Computed values

Sc4S (space group R-3m)
functional: r2SCAN
remark: without LO-TO splitting
top optical phonon: 341 cm⁻¹

ZnAsS3 (space group C2/m), +1.5% (001) biaxial strain
functional: HSE06+D3
remark: without LO-TO splitting
top optical phonon: 434 cm⁻¹

Al2RuTi (space group Fm-3m)
functional: PET-OMat-S (machine-learned potential)
remark: without LO-TO splitting
top optical phonon: 334 cm⁻¹

CrB-type YSi (space group Cmcm), -4.5% uniaxial strain along [010], other dimensions held
functional: CHGNet 0.3.0 (machine-learned potential)
remark: without LO-TO splitting
top optical phonon: 245 cm⁻¹

CaS2O6 (space group R3)
functional: SevenNet-0+D3(BJ) (machine-learned potential)
remark: without LO-TO splitting
top optical phonon: 1139 cm⁻¹

Fe3Ni2 (space group Immm)
functional: r2SCAN
remark: doubtful: it relaxed to a cell whose proportions differ from the given one's by over 8%; without LO-TO splitting
top optical phonon: 282 cm⁻¹

TaLi7O6 (space group R3), +1.2% uniaxial deformation along [0001]
functional: r2SCAN
remark: without LO-TO splitting
top optical phonon: 753 cm⁻¹

FeAl (space group Pm-3m)
functional: LDA
remark: without LO-TO splitting
top optical phonon: 368 cm⁻¹

NbTiSi (space group I4/mmm), on the lattice of ZrTiSi
functional: HSE06
remark: without LO-TO splitting
top optical phonon: 355 cm⁻¹

In3GaP2As2 (space group Amm2), +3.38% shear strain between [100] and [010]
functional: PET-MAD-S 1.6 (machine-learned potential)
remark: without LO-TO splitting
top optical phonon: 320 cm⁻¹

PbAl2Co2Si (space group Imma), in the Co2Al2SiGe lattice
functional: MACE-MPA-0 (machine-learned potential)
remark: without LO-TO splitting
top optical phonon: 480 cm⁻¹

PtCaBr6 (space group R-3)
functional: r2SCAN
remark: without LO-TO splitting
top optical phonon: 219 cm⁻¹

ZnCaBaSb2 (space group Cmc2_1)
functional: r2SCAN
remark: without LO-TO splitting
top optical phonon: 227 cm⁻¹

CaAg2 (space group Imma), -1.5% biaxial strain in the (010) plane
functional: MACE-MPA-0 (machine-learned potential)
remark: without LO-TO splitting
top optical phonon: 165 cm⁻¹

Ga4P3As (space group P3m1)
functional: PBEsol
remark: without LO-TO splitting
top optical phonon: 374 cm⁻¹

CdPb4STe4 (space group R-3m), +0.8% (0001) biaxial strain
functional: HSE06
remark: without LO-TO splitting
top optical phonon: 187 cm⁻¹

Sn8Si7C (space group R3m)
functional: PBEsol
remark: without LO-TO splitting
top optical phonon: 537 cm⁻¹

WZr2Si6 (space group C222), in the Ta2WSi6 lattice
functional: r2SCAN
remark: without LO-TO splitting
top optical phonon: 453 cm⁻¹

K3O4Br (space group I4/mmm)
functional: PBEsol
remark: without LO-TO splitting
top optical phonon: 1205 cm⁻¹

SnTe2 (tin ditelluride) (space group P-3m1)
functional: BEEF-vdW
remark: without LO-TO splitting
top optical phonon: 133 cm⁻¹

Mn2CaAs2 (space group P-3m1), +3% (0001) biaxial strain
functional: PBEsol
remark: not the ground state; without LO-TO splitting
top optical phonon: 284 cm⁻¹

ZnNiLa2 (space group Amm2)
functional: r2SCAN
remark: without LO-TO splitting
top optical phonon: 173 cm⁻¹

Sc4SnS7 (space group P-3m1)
functional: r2SCAN+rVV10
remark: without LO-TO splitting
top optical phonon: 366 cm⁻¹

MoZr7 (space group P4/mmm)
functional: PET-OMat-S (machine-learned potential)
remark: without LO-TO splitting
top optical phonon: 178 cm⁻¹